Calculated properties

## Na$_{3}$PO$_{2}$S$_{2}$ [P2$_{1}$/c, no. 14], gap: G0W0
the Bethe-Salpeter equation (on r2SCAN's bands) results
E$_{b}$^BSE (lowest singlet exciton): 1.354 eV
E(first non-dark singlet) − E(S$_{1}$): 2 meV
E(S$_{1}$) − E(T$_{1}$): 548.9 meV

## CsCuO [Pnma, no. 62]
the Bethe-Salpeter equation (on r2SCAN's bands) results
E$_{b}$^BSE (lowest singlet exciton): 0.499 eV
splitting between the lowest singlet and the lowest bright exciton: 0.000 meV
first bright exciton's total oscillator strength: 1.15 per nm³
f$_{osc}$ (first bright exciton, optimal polarization): 3.4 per nm³
E(S$_{1}$) − E(T$_{1}$): 60.5 meV

## GaCl$_{3}$ [C2/m, no. 12]
the Bethe-Salpeter equation (on r2SCAN's bands) results
E$_{b}$^BSE (lowest singlet exciton): 1.868 eV
splitting between the lowest singlet and the lowest bright exciton: 0.000 meV
first bright exciton's total oscillator strength: 0.22 per nm³
E(S$_{1}$) − E(T$_{1}$): 416.3 meV

## NaInSi$_{2}$O$_{6}$ [C2/c, no. 15], gap: G0W0
the Bethe-Salpeter equation (on r2SCAN's bands) results
E$_{b}$^BSE (lowest singlet exciton): 0.660 eV
splitting between the lowest singlet and the lowest bright exciton: 0.000 meV
E(first non-dark singlet) − E(S$_{1}$): 0.000 meV
first bright exciton's total oscillator strength: 0.49 per nm³
f$_{osc}$ (first bright exciton, optimal polarization): 1.5 per nm³
E(S$_{1}$) − E(T$_{1}$): 168.4 meV

## Sr(OH)$_{2}$ [P$\bar{3}$m1, no. 164]
the Bethe-Salpeter equation (on r2SCAN's bands) results
E$_{b}$^BSE (lowest singlet exciton): 0.978 eV
splitting between the lowest singlet and the lowest bright exciton: 0.000 meV
E(first non-dark singlet) − E(S$_{1}$): 0.000 meV
first bright exciton's total oscillator strength: 4.39 per nm³
f$_{osc}$ (first bright exciton, optimal polarization): 6.6 per nm³
E(S$_{1}$) − E(T$_{1}$): 201.2 meV

## SbOCl [C2/m]
the Bethe-Salpeter equation (on r2SCAN's bands) results
E$_{b}$^BSE (lowest singlet exciton): 0.364 eV
splitting between the lowest singlet and the lowest bright exciton: 0.000 meV
first bright exciton's total oscillator strength: 1.18 per nm³
f$_{osc}$ (first bright exciton, optimal polarization): 3.5 per nm³

## KCeNiAcO6 [F-43m]
the Bethe-Salpeter equation (on r2SCAN's bands) results
E$_{b}$^BSE (lowest singlet exciton): 0.492 eV
splitting between the lowest singlet and the lowest bright exciton: 377 meV
E(S$_{1}$) − E(T$_{1}$): 460.7 meV

## HgU$_{2}$O$_{7}$ [R3m, no. 160]
the Bethe-Salpeter equation (on r2SCAN's bands) results
E$_{b}$^BSE (lowest singlet exciton): 0.297 eV
splitting between the lowest singlet and the lowest bright exciton: 15 meV
first bright exciton's total oscillator strength: 0.60 per nm³
f$_{osc}$ (first bright exciton, optimal polarization): 0.9 per nm³
E(S$_{1}$) − E(T$_{1}$): 19.6 meV